First-principles data

We ran r²SCAN+U on BaPuO₄ (Pbcm) and found that its 5p-projected electron count per Ba site in the occupied bands is 5.9, its normalized first moment of the occupied Ba 5p projected density of states about the VBM is -11.04 eV, its 6d-projected electron count per Pu site in the occupied bands is 1.6, its normalized first moment of the occupied Pu 6d projected density of states about the VBM is -3.69 eV, its 5f-projected electron count per Pu site in the occupied bands is 4.8 and its normalized first moment of the occupied Pu 5f projected density of states about the VBM is -2.05 eV.
When FeP₄O₁₂ (P-1) is calculated with r²SCAN+U, the 3d-projected electron count per Fe site in the occupied bands is 5.6, the normalized first moment of the occupied Fe 3d projected density of states about the VBM is -5.71 eV, the 3p-projected electron count per P site in the occupied bands is 1.1, the normalized first moment of the occupied P 3p projected density of states about the VBM is -5.85 eV, the 2p-projected electron count per O site in the occupied bands is 5.0 and the normalized first moment of the occupied O 2p projected density of states about the VBM is -3.12 eV.
We ran r2SCAN on YHfZr₂N₄ (R3m) and found that its 4d-projected electron count per Y site in the occupied bands is 1.7, its centroid of the occupied Y 4d PDOS (E_F = 0) is -4.02 eV, its 5d-projected electron count per Hf site in the occupied bands is 2.2, its centroid of the occupied Hf 5d PDOS (E_F = 0) is -4.71 eV, its 4d-projected electron count per Zr site in the occupied bands is 2.4 and its centroid of the occupied Zr 4d PDOS (E_F = 0) is -4.20 eV.
We ran r²SCAN+rVV10 on Tl₂Zn₃Cl₈ (C2/m) and found that its 6s-projected electron count per Tl site in the occupied bands is 2.0, its normalized first moment of the occupied Tl 6s projected density of states about the VBM is -2.77 eV, its 6p-projected electron count per Tl site in the occupied bands is 0.7, its 3d-projected electron count per Zn site in the occupied bands is 10, its normalized first moment of the occupied Zn 3d projected density of states about the VBM is -5.39 eV and its 3p-projected electron count per Cl site in the occupied bands is 5.6.
We ran r²SCAN+rVV10 on Cs₂RbInP₂ (Ibam) and found that its 5p-projected electron count per In site in the occupied bands is 1.8, its 3p-projected electron count per P site in the occupied bands is 4.4 and its normalized first moment of the occupied P 3p projected density of states about the VBM is -1.10 eV.
We ran r2SCAN on TaO(AsO₄) (Pnma) and found that its 2p-projected electron count per O site in the occupied bands is 4.9 and its normalized first moment of the occupied O 2p projected density of states about the VBM is -2.54 eV.
When La₇GaBi₂N₂ (I4/mmm) is calculated with r²SCAN+rVV10, the 5d-projected electron count per La site in the occupied bands is 1.9, the centroid of the occupied La 5d PDOS (E_F = 0) is -2.08 eV, the 4f-projected electron count per La site in the occupied bands is 0.2, the centroid of the occupied La 4f PDOS (E_F = 0) is -2.03 eV, the 4s-projected electron count per Ga site in the occupied bands is 1.2 and the centroid of the occupied Ga 4s PDOS (E_F = 0) is -5.80 eV.
When Ba3Si4P6 (P21/m) is calculated with r2SCAN, the 5p-projected electron count per Ba site in the occupied bands is 6.0, the normalized first moment of the occupied Ba 5p projected density of states about the VBM is -13.42 eV, the 3p-projected electron count per Si site in the occupied bands is 2.5, the 3p-projected electron count per P site in the occupied bands is 4.2 and the normalized first moment of the occupied P 3p projected density of states about the VBM is -2.46 eV.
We ran r2SCAN on NbPd₄In (C2/m) and found that its 4d-projected electron count per Nb site in the occupied bands is 4.0, its centroid of the occupied Nb 4d PDOS (E_F = 0) is -2.62 eV, its 4d-projected electron count per Pd site in the occupied bands is 9.3, its centroid of the occupied Pd 4d PDOS (E_F = 0) is -3.14 eV, its 5s-projected electron count per In site in the occupied bands is 1.0 and its centroid of the occupied In 5s PDOS (E_F = 0) is -6.58 eV.
We ran r²SCAN+rVV10 on Cs₃LiU₂S₆ (C2/m) and found that its 5p-projected electron count per Cs site in the occupied bands is 5.9, its centroid of the occupied Cs 5p PDOS (E_F = 0) is -9.74 eV, its 6d-projected electron count per U site in the occupied bands is 2.4, its 5f-projected electron count per U site in the occupied bands is 2.9, its centroid of the occupied U 5f PDOS (E_F = 0) is -1.18 eV and its 3p-projected electron count per S site in the occupied bands is 4.7.
We ran r²SCAN+U on Ba2Pr2Co4O11 (P2/m) and found that its 5p-projected electron count per Ba site in the occupied bands is 5.9, its centroid of the occupied Ba 5p PDOS (E_F = 0) is -11.49 eV, its 5d-projected electron count per Pr site in the occupied bands is 1.2, its centroid of the occupied Pr 5d PDOS (E_F = 0) is -3.58 eV, its 3d-projected electron count per Co site in the occupied bands is 7.0 and its centroid of the occupied Co 3d PDOS (E_F = 0) is -4.39 eV.
We ran r2SCAN on Sc₂Pd₅Al (Pbam) and found that its 3d-projected electron count per Sc site in the occupied bands is 1.7, its centroid of the occupied Sc 3d PDOS (E_F = 0) is -3.50 eV, its 4d-projected electron count per Pd site in the occupied bands is 9.3, its centroid of the occupied Pd 4d PDOS (E_F = 0) is -3.92 eV, its 3p-projected electron count per Al site in the occupied bands is 2.4 and its centroid of the occupied Al 3p PDOS (E_F = 0) is -3.69 eV.
We ran r2SCAN on LaNiAl₄ (Pmma) and found that its 3p-projected electron count per Al site in the occupied bands is 2.1 and its centroid of the occupied Al 3p PDOS (E_F = 0) is -3.72 eV.
When Cs2PdClF3 (Amm2) is calculated with r2SCAN, the 5p-projected electron count per Cs site in the occupied bands is 6.0, the normalized first moment of the occupied Cs 5p projected density of states about the VBM is -6.76 eV, the 4d-projected electron count per Pd site in the occupied bands is 8.5, the normalized first moment of the occupied Pd 4d projected density of states about the VBM is -1.32 eV, the 3p-projected electron count per Cl site in the occupied bands is 5.5 and the normalized first moment of the occupied Cl 3p projected density of states about the VBM is -2.08 eV.
We ran r²SCAN+rVV10 on C₁₀H₁₄Cl₄N₄Zn (C2/c) and found that its 3d-projected electron count per Zn site in the occupied bands is 10, its normalized first moment of the occupied Zn 3d projected density of states about the VBM is -5.33 eV, its 2p-projected electron count per C site in the occupied bands is 2.8, its normalized first moment of the occupied C 2p projected density of states about the VBM is -5.32 eV, its 2p-projected electron count per N site in the occupied bands is 3.9 and its normalized first moment of the occupied N 2p projected density of states about the VBM is -6.33 eV.
When Li4CrW3O12 (P1) is calculated with r²SCAN+U, the 3d-projected electron count per Cr site in the occupied bands is 4.0, the normalized first moment of the occupied Cr 3d projected density of states about the VBM is -3.25 eV, the 5d-projected electron count per W site in the occupied bands is 3.1, the normalized first moment of the occupied W 5d projected density of states about the VBM is -5.96 eV, the 2p-projected electron count per O site in the occupied bands is 5.0 and the normalized first moment of the occupied O 2p projected density of states about the VBM is -4.42 eV.
We ran r2SCAN on Sc₄Co₂RhGa (R-3m) and found that its 4s-projected electron count per Ga site in the occupied bands is 1.3, its centroid of the occupied Ga 4s PDOS (E_F = 0) is -6.57 eV, its 4p-projected electron count per Ga site in the occupied bands is 2.9 and its centroid of the occupied Ga 4p PDOS (E_F = 0) is -2.17 eV.
We ran r2SCAN on BaPd₂PtGa₄ (R-3m) and found that its 5p-projected electron count per Ba site in the occupied bands is 5.9, its centroid of the occupied Ba 5p PDOS (E_F = 0) is -13.77 eV, its 4d-projected electron count per Pd site in the occupied bands is 9.3, its centroid of the occupied Pd 4d PDOS (E_F = 0) is -3.51 eV, its 5d-projected electron count per Pt site in the occupied bands is 9.0 and its centroid of the occupied Pt 5d PDOS (E_F = 0) is -4.05 eV.
When SrRh₆Sn₃Sb (P-6m2) is calculated with r2SCAN, the 5s-projected electron count per Sb site in the occupied bands is 1.5, the centroid of the occupied Sb 5s PDOS (E_F = 0) is -10.77 eV, the 5p-projected electron count per Sb site in the occupied bands is 3.1 and the centroid of the occupied Sb 5p PDOS (E_F = 0) is -4.79 eV.
When Ca₄In₃Ge₄ (C2/m) is calculated with r2SCAN, the 5s-projected electron count per In site in the occupied bands is 1.3, the centroid of the occupied In 5s PDOS (E_F = 0) is -5.84 eV, the 5p-projected electron count per In site in the occupied bands is 2.2, the centroid of the occupied In 5p PDOS (E_F = 0) is -3.66 eV, the 4s-projected electron count per Ge site in the occupied bands is 1.5 and the centroid of the occupied Ge 4s PDOS (E_F = 0) is -8.57 eV.
We ran r²SCAN+rVV10 on Rb₅CuAs₂ (P6₃/mmc) and found that its 4p-projected electron count per As site in the occupied bands is 4.7 and its normalized first moment of the occupied As 4p projected density of states about the VBM is -1.10 eV.
When Au₄Ge (Cmmm) is calculated with r2SCAN, the 5d-projected electron count per Au site in the occupied bands is 9.7, the centroid of the occupied Au 5d PDOS (E_F = 0) is -4.57 eV, the 4s-projected electron count per Ge site in the occupied bands is 1.6, the centroid of the occupied Ge 4s PDOS (E_F = 0) is -9.33 eV, the 4p-projected electron count per Ge site in the occupied bands is 3.1 and the centroid of the occupied Ge 4p PDOS (E_F = 0) is -4.56 eV.
We ran r²SCAN+rVV10 on disilver telluride (P42₁2) and found that its 4d-projected electron count per Ag site in the occupied bands is 9.9, its centroid of the occupied Ag 4d PDOS (E_F = 0) is -4.47 eV, its 5s-projected electron count per Te site in the occupied bands is 1.9, its centroid of the occupied Te 5s PDOS (E_F = 0) is -11.34 eV, its 5p-projected electron count per Te site in the occupied bands is 4.6 and its centroid of the occupied Te 5p PDOS (E_F = 0) is -2.74 eV.
When Ce2CuGe6 (Amm2) is calculated with r2SCAN, the 5d-projected electron count per Ce site in the occupied bands is 2.4, the centroid of the occupied Ce 5d PDOS (E_F = 0) is -2.72 eV, the 4f-projected electron count per Ce site in the occupied bands is 1.1, the centroid of the occupied Ce 4f PDOS (E_F = 0) is -0.40 eV, the 3d-projected electron count per Cu site in the occupied bands is 9.6 and the centroid of the occupied Cu 3d PDOS (E_F = 0) is -4.09 eV.